DFT results

We ran HSE06 hybrid DFT on a Cl<sub>N</sub> center in Si<sub>2</sub>CN<sub>4</sub> [Aea2, no. 41] (at the 8b Wyckoff position with 1 C nearest neighbours, average distance 1.21 Å) and found that its minimum Cl–C interatomic distance in charge state +2 is 1.57 angstrom, its chlorine displacement from the lattice site in the +2 charge state is 1.65 angstrom, its minimum Cl–Si interatomic distance in charge state 0 is 2.04 angstrom and its chlorine displacement from the lattice site in the 0 charge state is 0.67 angstrom.